When LaNi2Ga2 [I4/mmm] is calculated with DFT-PBEsol, the density of electronic states g(E) within roughly 0.2 eV on either side of the Fermi level is 0.862 states/eV per atom.
We ran DFT (LDA) on CsBaSbBr6 [P312] (remark: doubtful: it relaxed to a cell whose proportions differ from the given one's by over 8%) and found that its conduction-band effective mass is 0.74 m_0.
We ran PET-OMat-S (machine-learned potential) on TiRu4Zn2Ge [P4/mmm] and found that its lowest Γ-point phonon frequency excluding acoustic modes (imaginary reported as negative) is 75.92 cm⁻¹.
When Ca4AsSeSCl [I-4m2] (+1% uniaxial strain along [100]) is calculated with DFT (r2SCAN), the strain-induced change in total energy is 0.831 meV per atom and the uniaxial stress (tension positive) is 1.037 GPa.
When Y4As3N [Pm-3m] is calculated with DFT-PBEsol, the polycrystalline shear modulus in the Voigt-Reuss-Hill approximation is 63.71 GPa, the Hill-averaged Young's modulus is 155.2 GPa, the maximum phonon frequency at Γ (simulation cell) is 246.0 cm⁻¹, the Poisson's ratio (Voigt–Reuss–Hill average) is 0.218, the isotropic aggregate V_P is 5.567 km s⁻¹ and the v_t (polycrystal) is 3.342 km s⁻¹.
When CaPbCl4 [P4/mmm] is calculated with r²SCAN-L, the harmonic average of the effective mass of holes over crystal directions is 1.264 m_0.
We ran BLYP on MnSiO3 [R-3] and found that its calculated band gap is 2.2 eV.
We ran DFT-PBEsol on LiAg2Al3O6 [C2/m] and found that its harmonic average of the effective mass of holes over crystal directions is 1.583 m_0, its polycrystalline shear modulus in the Voigt-Reuss-Hill approximation is 55.12 GPa, its Hill-averaged Young's modulus is 147.7 GPa, its Poisson's ratio (Voigt–Reuss–Hill average) is 0.340 and its isotropic aggregate V_P is 6.603 km s⁻¹.
When NbIrCo [P63/mmc] ([11-20] axis strained uniaxially by +3.6%) is calculated with PET-OMat-S (machine-learned potential), the strain-induced change in total energy is 17.45 meV per atom and the uniaxial stress (tension positive) is 10.97 GPa.
When Sc2HfIr2 [P-3m1] ([11-20] axis strained uniaxially by +1.5%) is calculated with BLYP, the V/N is 21 Å³ per atom.
When AlBN2 [Pm] ([100] axis strained uniaxially by +2%) is calculated with r²SCAN+rVV10, the lowest Γ-point phonon frequency excluding acoustic modes (imaginary reported as negative) is 287.2 cm⁻¹.
When Rh5Au [P4/mmm] is calculated with DFT (r2SCAN), the density of electronic states g(E) within roughly 0.2 eV on either side of the Fermi level is 1.369 states/eV per atom.